Compound	Symmetry	Case	Theory	Result
Al3NP2	P3m1, No. 156	on the lattice of Ga3NP2	PET-OMat-S (machine-learned potential)	second-order elastic constant C44 42.97 GPa; Poisson's ratio ν_H in the Hill approximation 0.282; longitudinal wave velocity of the polycrystalline aggregate 7.577 km/s; polycrystalline transverse sound velocity 4.172 km/s; θ_D from the mean sound velocity 530.7 K
NbFe2	Fd-3m, No. 227	-	PBEsol	second-order elastic constant C44 128.3 GPa; max. atomic spin moment m_s 0.991 μB; Poisson's ratio ν_H in the Hill approximation 0.275; longitudinal wave velocity of the polycrystalline aggregate 6.255 km/s; polycrystalline transverse sound velocity 3.485 km/s; θ_D from the mean sound velocity 498.6 K
Sr4CaTe5	R-3m, No. 166	-	SevenNet-l3i5 (machine-learned potential)	second-order elastic constant C44 20.71 GPa; Poisson's ratio ν_H in the Hill approximation 0.293; longitudinal wave velocity of the polycrystalline aggregate 3.410 km/s; polycrystalline transverse sound velocity 1.846 km/s; θ_D from the mean sound velocity 184.3 K
PtCoCu2Al6	P3m1	-	MACE-MPA-0 (machine-learned potential)	second-order elastic constant C44 70.02 GPa; Poisson's ratio ν_H in the Hill approximation 0.277; longitudinal wave velocity of the polycrystalline aggregate 6.131 km/s; polycrystalline transverse sound velocity 3.402 km/s; θ_D from the mean sound velocity 459.5 K
ZrNbSi2As2	P4mm, No. 99	-	PET-OMAD-S (machine-learned potential)	second-order elastic constant C44 74.83 GPa; Poisson's ratio ν_H in the Hill approximation 0.240; longitudinal wave velocity of the polycrystalline aggregate 6.234 km/s; polycrystalline transverse sound velocity 3.644 km/s; θ_D from the mean sound velocity 470.5 K
NbPt6Ga	P4/mmm, No. 123	-	PET-OMat-S (machine-learned potential)	second-order elastic constant C44 85.63 GPa; Poisson's ratio ν_H in the Hill approximation 0.340; longitudinal wave velocity of the polycrystalline aggregate 4.275 km/s; polycrystalline transverse sound velocity 2.105 km/s; θ_D from the mean sound velocity 281.0 K
TaMoCo5Cu	P4/mmm, No. 123	-	MACE-MPA-0 (machine-learned potential)	second-order elastic constant C44 130.5 GPa; Poisson's ratio ν_H in the Hill approximation 0.292; longitudinal wave velocity of the polycrystalline aggregate 5.843 km/s; polycrystalline transverse sound velocity 3.166 km/s; θ_D from the mean sound velocity 459.2 K
KHg4Bi3	P4/mmm	-	PET-OMat-S (machine-learned potential)	second-order elastic constant C44 3.09 GPa; Poisson's ratio ν_H in the Hill approximation 0.431; longitudinal wave velocity of the polycrystalline aggregate 2.031 km/s; polycrystalline transverse sound velocity 0.707 km/s; θ_D from the mean sound velocity 73.76 K
AgCu3Au3	I4mm, No. 107	-	EAM (force field)	second-order elastic constant C44 61.10 GPa; Poisson's ratio ν_H in the Hill approximation 0.385; longitudinal wave velocity of the polycrystalline aggregate 3.569 km/s; polycrystalline transverse sound velocity 1.541 km/s; θ_D from the mean sound velocity 210.6 K
Hg2NCl	P6_3/mmc, No. 194	-	PET-MAD-S 1.6 (machine-learned potential)	second-order elastic constant C44 6.64 GPa; Poisson's ratio ν_H in the Hill approximation 0.415; longitudinal wave velocity of the polycrystalline aggregate 3.157 km/s; polycrystalline transverse sound velocity 1.201 km/s; θ_D from the mean sound velocity 136.1 K
ZrPd3	Pm-3m, No. 221	-	r²SCAN	second-order elastic constant C44 97.75 GPa; Poisson's ratio ν_H in the Hill approximation 0.306; longitudinal wave velocity of the polycrystalline aggregate 5.306 km/s; polycrystalline transverse sound velocity 2.802 km/s; θ_D from the mean sound velocity 370.0 K
SrZnO2	P4/mmm	-	PET-OMat-S (machine-learned potential)	second-order elastic constant C44 32.17 GPa; Poisson's ratio ν_H in the Hill approximation 0.284; longitudinal wave velocity of the polycrystalline aggregate 5.508 km/s; polycrystalline transverse sound velocity 3.028 km/s; θ_D from the mean sound velocity 414.1 K
V2NbCu3	P4/mmm	-	SevenNet-0 (machine-learned potential)	second-order elastic constant C44 98.57 GPa; Poisson's ratio ν_H in the Hill approximation 0.375; longitudinal wave velocity of the polycrystalline aggregate 4.936 km/s; polycrystalline transverse sound velocity 2.209 km/s; θ_D from the mean sound velocity 310.9 K
ZrCu6Al	P4/mmm, No. 123	on the lattice of ZrPt6Al	MACE-MPA-0 (machine-learned potential)	second-order elastic constant C44 26.41 GPa; Poisson's ratio ν_H in the Hill approximation 0.347
Sr4CuAuBi2	P4/mmm	-	vdW-DF3-opt2	second-order elastic constant C44 17.96 GPa; Poisson's ratio ν_H in the Hill approximation 0.256; longitudinal wave velocity of the polycrystalline aggregate 3.095 km/s; polycrystalline transverse sound velocity 1.772 km/s; θ_D from the mean sound velocity 187.5 K
LiTaO2	P6_3/mmc, No. 194	-	MACE-MPA-0 (machine-learned potential)	second-order elastic constant C44 72.28 GPa; Poisson's ratio ν_H in the Hill approximation 0.262; longitudinal wave velocity of the polycrystalline aggregate 5.712 km/s; polycrystalline transverse sound velocity 3.244 km/s; θ_D from the mean sound velocity 500.7 K